Calculated properties

PBE+D3(BJ) run on ZrHfN2I2 (R3m) finished: conduction-band effective mass = 0.93 m_0
r2SCAN run on Ti2HfC3 (P-3m1) finished: near-Fermi-level density of states (DOS, window half-width ≈ 0.4 eV) = 0.137 states/eV per atom
GFN1-xTB (tight binding) run on Ga2PAs (Pm) finished: mean atomic volume = 23.2 Å^3/atom
LAK run on IrAg (P4/mmm) finished: near-Fermi-level density of states (DOS, window half-width ≈ 0.4 eV) = 0.591 states/eV per atom, spin polarisation of the electronic states near the Fermi level = -45.45 %
HSEsol run on ilmenite-type zinc metatitanate (0001) surface (R-3), 13.8 Å thick layer finished: ionization potential = 7.42 eV
PBEsol run on Mg2SiGeN4 (Pc) (remark: doubtful: it includes the strain energy of another functional's geometry) finished: energy of mixing ΔE_mix (reference states: MgGeN2 and MgSiN2, both in space group Pna21) = 3.236 meV atom⁻¹
PBEsol run on Al4GaSb5 (R3m) finished: conduction-band effective mass = 0.07 m_0
PET-OMAD-S+D3(BJ) (machine-learned potential) run on MoSeTe (Pm) finished: Voigt–Reuss–Hill shear modulus = 39.28 GPa, VRH Young's modulus = 98.84 GPa, Voigt-Reuss-Hill Poisson ratio ν_VRH = 0.258
PET-MAD-S 1.6 (machine-learned potential) run on cubic perovskite cesium strontium fluoride finished: compression modulus = 44 GPa
MACE-MPA-0 (machine-learned potential) run on TiSrTe3 (P63/mmc) finished: enthalpy of formation = -0.97 eV atom⁻¹
PBEsol run on gallium (Ga) (R-3m), (0001) slab, 18.4 Å thick layer finished: work function Φ = 4.50 eV; vs lab value: Ga (Cmce): work function = 4.2 eV (metallic)
r2SCAN run on Ge2BiSb3Se8 (Cm) (remark: doubtful: it includes the strain energy of another functional's geometry) finished: enthalpy of formation = -0.19 eV atom⁻¹
r2SCAN run on carbon (C), Li_C in a sheet, with 2.08% lithium finished: height difference Δz between the highest and lowest atoms = 1.735 angstrom, mean dopant-site bond length (CN = 3) = 2.074 angstrom, relative change in area per atom = 0.310 %
RPBE run on CdKSb (100) surface (P4/nmm), 7.2 Å thick layer finished: ionization potential = 3.09 eV
LDA run on Sn2STe (010) surface (Cm), 8.5 Å thick layer (remark: doubtful: it includes the strain energy of another functional's geometry) finished: surface energy σ = 0.36 J/m^2
PET-MAD-S 1.6+D3(BJ) (machine-learned potential) run on Pb2Zn3SiCl18, atomically thin sheet (remark: doubtful: the cell and its end members may not have kept one structure) finished: enthalpy of mixing from the two-dimensional end members ZnPbCl6 and ZnSiCl6 of the same structure type = 0.815 meV atom⁻¹